Relaxed structures from a DFT study of the aqueous oxidation of the Ge-Ge bond of Ge(OH)3-GeH3 (a cluster model of germanium) by H2O2 with HF; 3 further explicit waters, its parts already together, multistep oxidation

They can include metastable forms and fragments. Learned potentials proposed many of the starting structures.

The reactants' complex (1 F, 2 Ge, 15 H and 8 O atoms, singlet), relaxed in B3LYP-D4 in a continuum of water:
26
pbc="F F F"
O -2.856 0.513 -1.9
Ge -1.408 -0.373 -1.28
O -0.173 0.914 -1.104
O -1.79 -0.741 0.468
Ge -0.626 -2.285 -2.576
O 0.347 -1.305 1.951
O 1.168 -2.068 1.044
F 3.287 1.595 1.417
O -0.67 2.63 0.997
O 1.176 1.241 2.491
O 2.275 -0.186 -0.495
H -3.469 -0.071 -2.376
H -0.39 1.562 -0.389
H -2.483 -1.416 0.561
H 0.907 -2.271 -2.532
H -1.149 -2.127 -4.01
H -1.197 -3.541 -1.907
H -0.484 -1.135 1.419
H 1.617 -1.362 0.489
H 2.375 1.458 1.9
H -1.581 2.595 1.332
H -0.49 3.572 0.85
H 0.925 0.298 2.309
H 0.501 1.779 2.01
H 1.441 0.278 -0.752
H 2.746 0.447 0.082

The products' complex (1 F, 2 Ge, 15 H and 8 O atoms, singlet), relaxed in B3LYP-D4 in a continuum of water:
26
pbc="F F F"
O 1.957 -2.4 -1.175
Ge 0.769 -1.205 -0.614
O 1.771 0.213 -0.234
O -0.427 -0.923 -1.882
Ge 0.567 -2.35 2.429
O -0.104 -1.763 0.822
O -1.545 1.818 0.615
F 0.595 1.725 1.606
O 1.691 2.18 -2.192
O -2.573 -0.613 1.015
O -0.967 1.753 -2.015
H 1.538 -3.181 -1.573
H 1.38 0.757 0.496
H -0.689 0.03 -1.959
H 1.894 -1.616 2.663
H -0.527 -1.962 3.43
H 0.744 -3.869 2.293
H -1.717 -1.107 0.976
H -1.397 1.856 -0.368
H -0.403 1.776 1.16
H 1.841 1.49 -1.504
H 2.043 2.999 -1.812
H -2.908 -0.756 1.913
H -1.989 0.938 0.786
H -0.034 2.061 -2.162
H -1.509 2.149 -2.714

An intermediate (1 F, 2 Ge, 15 H and 8 O atoms, singlet), relaxed in B3LYP-D4 in a continuum of water:
26
pbc="F F F"
O -0.752 0.955 -0.448
Ge 0.324 0.207 1.2
O -1.288 0.271 2.037
O 0.509 -1.316 0.191
Ge 1.935 2.036 1.123
O -2.382 -1.029 -1.323
O -1.563 -2.217 -1.302
F 1.103 -0.667 2.674
O -3.498 -1.009 1.069
O 0.907 1.521 -2.436
O 2.108 -0.887 -2.032
H -0.149 1.22 -1.207
H -1.172 -0.015 2.958
H 0.897 -2.019 0.74
H 2.235 2.438 2.575
H 3.198 1.49 0.44
H 1.348 3.211 0.331
H -2.905 -1.101 -0.468
H 1.453 0.697 -2.36
H 1.501 2.246 -2.187
H -3.554 -1.879 1.494
H -2.71 -0.57 1.477
H -0.778 -1.931 -0.759
H -1.385 0.289 -0.828
H 3.03 -0.845 -1.737
H 1.588 -1.094 -1.22

An intermediate (1 F, 2 Ge, 15 H and 8 O atoms, singlet), relaxed in B3LYP-D4 in a continuum of water:
26
pbc="F F F"
O 1.325 1.415 -1.302
Ge 0.49 0.09 0.216
O -0.144 -0.873 -1.196
O 2.221 -0.295 0.521
Ge -0.686 2.004 1.178
O -0.239 -1.196 1.522
O -0.129 -2.57 1.073
F -2.538 -1.042 2.323
O -2.243 0.433 -2.371
O 2.437 -2.746 1.943
O -0.652 2.631 -2.567
H 0.612 1.907 -1.816
H -0.369 -1.762 -0.864
H 2.321 -1.094 1.081
H 0.115 3.275 0.867
H -2.078 2.057 0.534
H -0.793 1.775 2.692
H -1.595 -1.087 1.984
H 0.779 -2.805 1.394
H 2.571 -2.774 2.904
H -2.45 0.019 -3.222
H 1.855 0.937 -1.961
H 3.054 -3.4 1.579
H -1.528 -0.126 -1.975
H -1.321 1.898 -2.539
H -1.015 3.329 -2

An intermediate (1 F, 2 Ge, 15 H and 8 O atoms, singlet), relaxed in B3LYP-D4 in a continuum of water:
26
pbc="F F F"
O -0.027 1.736 -0.881
Ge 0.574 2.704 0.854
O 1.908 1.328 1.05
O -0.612 1.722 1.931
Ge 0.935 -1.531 -2.74
O -0.493 -1.737 -0.472
O 0.503 -0.863 -1.055
F 1.912 -0.448 2.614
O 0.889 -2.695 1.555
O -2.351 -0.048 0.777
O -2.658 1.716 -1.259
H -1.006 1.838 -1.082
H 1.633 -3.241 1.257
H -1.726 0.561 1.245
H 1.539 -2.917 -2.493
H -0.377 -1.57 -3.531
H 1.935 -0.474 -3.22
H 0.025 -2.145 0.29
H 0.152 0.751 -0.897
H 1.906 0.362 1.917
H -1.171 2.33 2.439
H 1.301 -1.898 1.964
H -2.718 1.062 -0.512
H -1.754 -0.687 0.329
H -3.127 2.506 -0.948
H 2.809 1.639 0.868
